- pristine Cu(110), tetrakis(dimethylamido)hafnium adsorbed on a full inhibitor layer of butanethiol (bound by BuSH → C4H9S* + ½ H2; 5.6 per nm²), 1.08 nm² supercell: r²SCAN+rVV10 closest-contact distance r_min from adsorbate H to inhibitor H 2.21 Å, vertical distance of the precursor's Hf above the undisturbed layer's highest heavy atom 3.8 Å, total Bader charge of the adsorbed molecule 0.01 e